Computed values

Compound; Method; Remark; Upper bound on log10(k∞/cm³ molecule⁻¹ s⁻¹) at 100 °C; Upper bound on log10(k∞/cm³ molecule⁻¹ s⁻¹) at 200 °C; Upper bound on log10(k∞/cm³ molecule⁻¹ s⁻¹) at 300 °C; Upper bound on log10(k∞/cm³ molecule⁻¹ s⁻¹) at 400 °C
gas-phase reaction Ni(NH2)Cl + NH3 → Ni(NH2)2 + HCl; collision-limit rate theory on r2SCAN-D4//ωB97X-D3(BJ); "the same calculation in ωB97M-V missed its lab check on rates; no saddle was found, and the real rate may be far lower"; -23.9; -20.9; -18.8; -17.4